Computed values

Q: What does r2SCAN+rVV10 give for rock-salt cesium hydride [Fm-3m, #225]?
A: The pressure dependence of the mean index of refraction d⟨n⟩/dP is 45.99 10⁻³ per GPa, the largest stress-optical coefficient is 22.7 per TPa, the largest longitudinal-mode acousto-optic figure of merit is 36.7 10⁻¹⁵ s³/kg and the highest value of the Brillouin figure n⁷p²/(ρv) is 310.3 10⁻⁹ m² s/kg.

Q: What does r2SCAN+rVV10 give for orthorhombic CsRbBr4Cl2 [Pmn21, #31]?
A: The pressure dependence of the mean index of refraction d⟨n⟩/dP is 59.68 10⁻³ per GPa, the largest stress-optical coefficient is 116.43 per TPa, the largest longitudinal-mode acousto-optic figure of merit is 179 10⁻¹⁵ s³/kg and the highest value of the Brillouin figure n⁷p²/(ρv) is 2067.9 10⁻⁹ m² s/kg.

Task: estimate the r2SCAN+rVV10 result for orthorhombic RbGeI3 (rubidium germanium iodide) [P212121, #19].
Answer: pressure dependence of the mean index of refraction d⟨n⟩/dP 191.82 10⁻³ per GPa, largest stress-optical coefficient 305.63 per TPa and highest value of the Brillouin figure n⁷p²/(ρv) 5032 10⁻⁹ m² s/kg

Q: What does r2SCAN+rVV10 give for Ba5CdC12O12N12 [R-3]?
A: The pressure dependence of the mean index of refraction d⟨n⟩/dP is 11.55 10⁻³ per GPa, the largest stress-optical coefficient is 23.8 per TPa, the largest longitudinal-mode acousto-optic figure of merit is 8.06 10⁻¹⁵ s³/kg and the highest value of the Brillouin figure n⁷p²/(ρv) is 266.9 10⁻⁹ m² s/kg.

Task: estimate the r2SCAN+rVV10 result for tetragonal RbBrF4 (rubidium tetrafluorobromate) [I4/mcm, #140].
Answer: pressure dependence of the mean index of refraction d⟨n⟩/dP 17.46 10⁻³ per GPa, largest longitudinal-mode acousto-optic figure of merit 25.43 10⁻¹⁵ s³/kg and highest value of the Brillouin figure n⁷p²/(ρv) 271.9 10⁻⁹ m² s/kg

Q: What does DFT-r2SCAN give for Cs3HgCl5 [I4/mcm]?
A: The pressure dependence of the mean index of refraction d⟨n⟩/dP is 44.17 10⁻³ per GPa, the largest stress-optical coefficient is 7.41 per TPa, the largest longitudinal-mode acousto-optic figure of merit is 34.55 10⁻¹⁵ s³/kg and the highest value of the Brillouin figure n⁷p²/(ρv) is 256.5 10⁻⁹ m² s/kg.

Q: What does r2SCAN+rVV10 give for tetragonal NaLi2AlAs2 [I-42d, #122]?
A: The pressure dependence of the mean index of refraction d⟨n⟩/dP is -9.58 10⁻³ per GPa, the largest stress-optical coefficient is 24.98 per TPa, the largest longitudinal-mode acousto-optic figure of merit is 16.58 10⁻¹⁵ s³/kg and the highest value of the Brillouin figure n⁷p²/(ρv) is 105.3 10⁻⁹ m² s/kg.

Task: estimate the DFT-r2SCAN result for orthorhombic BaCN2 (barium cyanamide) [Pnnm, #58].
Answer: pressure dependence of the mean index of refraction d⟨n⟩/dP 9.58 10⁻³ per GPa, largest stress-optical coefficient 67.54 per TPa, largest longitudinal-mode acousto-optic figure of merit 14.99 10⁻¹⁵ s³/kg and highest value of the Brillouin figure n⁷p²/(ρv) 477.8 10⁻⁹ m² s/kg

Task: estimate the r2SCAN+rVV10 result for cubic Li2PtH6 (lithium hexahydridoplatinate(IV)) [Fm-3m, #225].
Answer: pressure dependence of the mean index of refraction d⟨n⟩/dP 20.80 10⁻³ per GPa, largest stress-optical coefficient 5.6 per TPa, largest longitudinal-mode acousto-optic figure of merit 12.2 10⁻¹⁵ s³/kg and highest value of the Brillouin figure n⁷p²/(ρv) 229.5 10⁻⁹ m² s/kg

Task: estimate the r2SCAN+rVV10 result for trigonal TlMgSiTe3 [P-31m, #162].
Answer: pressure dependence of the mean index of refraction d⟨n⟩/dP 39.15 10⁻³ per GPa, largest stress-optical coefficient 33.49 per TPa, largest longitudinal-mode acousto-optic figure of merit 75.2 10⁻¹⁵ s³/kg and highest value of the Brillouin figure n⁷p²/(ρv) 1941 10⁻⁹ m² s/kg

Q: What does DFT-r2SCAN give for CaHgOBr2 [P21/m]?
A: The pressure dependence of the mean index of refraction d⟨n⟩/dP is 27.24 10⁻³ per GPa, the largest stress-optical coefficient is 38.53 per TPa, the largest longitudinal-mode acousto-optic figure of merit is 47.44 10⁻¹⁵ s³/kg and the highest value of the Brillouin figure n⁷p²/(ρv) is 945 10⁻⁹ m² s/kg.

Q: What does r2SCAN+rVV10 give for Pb2HgO3 [C2/c]?
A: The pressure dependence of the mean index of refraction d⟨n⟩/dP is 63.94 10⁻³ per GPa, the largest stress-optical coefficient is 62.85 per TPa, the largest longitudinal-mode acousto-optic figure of merit is 250.81 10⁻¹⁵ s³/kg and the highest value of the Brillouin figure n⁷p²/(ρv) is 1556 10⁻⁹ m² s/kg.

Task: estimate the r2SCAN+rVV10 result for triclinic Cs4Te2Se3S [P1, #1].
Answer: pressure dependence of the mean index of refraction d⟨n⟩/dP 141.94 10⁻³ per GPa, largest stress-optical coefficient 168.36 per TPa, largest longitudinal-mode acousto-optic figure of merit 1355.86 10⁻¹⁵ s³/kg and highest value of the Brillouin figure n⁷p²/(ρv) 11231 10⁻⁹ m² s/kg

Q: What does r2SCAN+rVV10 give for orthorhombic TlBaI3 [Pnma, #62]?
A: The pressure dependence of the mean index of refraction d⟨n⟩/dP is 62.03 10⁻³ per GPa, the largest stress-optical coefficient is 37.2 per TPa, the largest longitudinal-mode acousto-optic figure of merit is 152.4 10⁻¹⁵ s³/kg and the highest value of the Brillouin figure n⁷p²/(ρv) is 1309 10⁻⁹ m² s/kg.

Q: What does r2SCAN+rVV10 give for orthorhombic BaBiO2I [Cmcm, #63]?
A: The pressure dependence of the mean index of refraction d⟨n⟩/dP is 24.54 10⁻³ per GPa, the largest stress-optical coefficient is 20.87 per TPa, the largest longitudinal-mode acousto-optic figure of merit is 46.3 10⁻¹⁵ s³/kg and the highest value of the Brillouin figure n⁷p²/(ρv) is 555.3 10⁻⁹ m² s/kg.

Q: What does r2SCAN+rVV10 give for cubic Fr2NaAsI6 [Fm-3m, #225]?
A: The pressure dependence of the mean index of refraction d⟨n⟩/dP is 51.75 10⁻³ per GPa, the largest stress-optical coefficient is 69.62 per TPa, the largest longitudinal-mode acousto-optic figure of merit is 156.9 10⁻¹⁵ s³/kg and the highest value of the Brillouin figure n⁷p²/(ρv) is 628.7 10⁻⁹ m² s/kg.

Q: What does r2SCAN+rVV10 give for tetragonal Li2PtH4 [I4/mmm, #139]?
A: The pressure dependence of the mean index of refraction d⟨n⟩/dP is 33.68 10⁻³ per GPa, the largest stress-optical coefficient is 29.7 per TPa, the largest longitudinal-mode acousto-optic figure of merit is 104.13 10⁻¹⁵ s³/kg and the highest value of the Brillouin figure n⁷p²/(ρv) is 2248.7 10⁻⁹ m² s/kg.

Q: What does r2SCAN+rVV10 give for tetragonal NaZnPS4 [I-4, #82]?
A: The pressure dependence of the mean index of refraction d⟨n⟩/dP is 18.90 10⁻³ per GPa, the largest longitudinal-mode acousto-optic figure of merit is 26.09 10⁻¹⁵ s³/kg and the highest value of the Brillouin figure n⁷p²/(ρv) is 748.6 10⁻⁹ m² s/kg.

Task: estimate the r2SCAN+rVV10 result for trigonal Ra2NI [P-3m1, #164].
Answer: pressure dependence of the mean index of refraction d⟨n⟩/dP 18.26 10⁻³ per GPa, largest stress-optical coefficient 103.1 per TPa, largest longitudinal-mode acousto-optic figure of merit 44.19 10⁻¹⁵ s³/kg and highest value of the Brillouin figure n⁷p²/(ρv) 577 10⁻⁹ m² s/kg

Q: What does r2SCAN+rVV10 give for Tl2Ag2SiS4 [Ibam]?
A: The pressure dependence of the mean index of refraction d⟨n⟩/dP is 38.81 10⁻³ per GPa, the largest stress-optical coefficient is 62.07 per TPa, the largest longitudinal-mode acousto-optic figure of merit is 81.26 10⁻¹⁵ s³/kg and the highest value of the Brillouin figure n⁷p²/(ρv) is 1915 10⁻⁹ m² s/kg.

Q: What does r2SCAN+rVV10 give for orthorhombic Cs2TeS2 [Cmc21, #36]?
A: The pressure dependence of the mean index of refraction d⟨n⟩/dP is 103.09 10⁻³ per GPa, the largest stress-optical coefficient is 99.44 per TPa, the largest longitudinal-mode acousto-optic figure of merit is 365.2 10⁻¹⁵ s³/kg and the highest value of the Brillouin figure n⁷p²/(ρv) is 6028.9 10⁻⁹ m² s/kg.

Task: estimate the r2SCAN+rVV10 result for RbCaSb [P4/nmm].
Answer: pressure dependence of the mean index of refraction d⟨n⟩/dP 2.22 10⁻³ per GPa, largest stress-optical coefficient 26.27 per TPa, largest longitudinal-mode acousto-optic figure of merit 8.20 10⁻¹⁵ s³/kg and highest value of the Brillouin figure n⁷p²/(ρv) 96.6 10⁻⁹ m² s/kg

Q: What does r2SCAN+rVV10 give for NaInTe2 [Pna21]?
A: The pressure dependence of the mean index of refraction d⟨n⟩/dP is 24.38 10⁻³ per GPa, the largest longitudinal-mode acousto-optic figure of merit is 23.7 10⁻¹⁵ s³/kg and the highest value of the Brillouin figure n⁷p²/(ρv) is 348.3 10⁻⁹ m² s/kg.

Task: estimate the DFT-r2SCAN result for CsCuO [Cmcm].
Answer: pressure dependence of the mean index of refraction d⟨n⟩/dP 43.23 10⁻³ per GPa, largest stress-optical coefficient 87.45 per TPa, largest longitudinal-mode acousto-optic figure of merit 404.53 10⁻¹⁵ s³/kg and highest value of the Brillouin figure n⁷p²/(ρv) 1280.1 10⁻⁹ m² s/kg